gaseous InBr3(OMe2) was studied in PBE0-D3(BJ), where its shortest centre–ligand In–Br bond length equals 2.461 angstrom, its d_max(In-Br), center to ligand equals 2.471 angstrom, its coordination bond length In-O, central atom to ligand equals 2.276 angstrom, its q(In) of the central atom, IAO equals 0.81 e and its QTAIM charge on the central In equals 1.52 e.